Crystal & System & Functional & Remark & ω_harm (intensity-weighted mean) [cm^-1] \\
\hline
clean (110) surface of molybdenum & band of the rock of CH3 bonded to C (mixed with the wag of CH2 bonded to C and Zn; the 4th highest in wavenumber of 5 such; 2 modes per cell) at the reacting site after the step ZnEt2 → ZnEt* + Et*, simulation cell of 1.1 nm² & GGA-PBEsol & such values missed their lab check in r2SCAN+rVV10; the product may have lower forms & 902 \\